Simulation summary

| Crystal | Space group | Case | Functional | Result |
|---|---|---|---|---|
| CsNbWTe4 | Pbcm | temperature: 300 | derived from AMSET without the carriers' screening of phonons (r²SCAN's bands fitted to HSE06's, with spin-orbit coupling), and from the phonons' Boltzmann equation (r²SCAN) | peak p-type ZT at 600 K with the lattice thermal conductivity scaled from 300 K 0.41 |
| rhombohedral YOF | R-3m | - | r²SCAN, Reuss's bound at 300 K | bulk modulus (Reuss bound) at 300 K calculated with r²SCAN 137.9 GPa |
| ZnAl2SiN4 | I-42m, #121 | - | r²SCAN | cell volume per atom 10.3 Å³ per atom |
| Ni4VO5 | I4/m, #87 | temperature: 300 | r²SCAN+U | r2SCAN+U BTE 4ph share of heat-carrying phonon scattering at T = 300 K 4.8 %; phonon mean free path at 50% cumulative lattice thermal conductivity at 300 K (BTE, r2SCAN+U) 84.3 nm; r2SCAN+U isotope effect P = κ_pure/κ_nat − 1 on the lattice thermal conductivity at 300 K 2.1 % |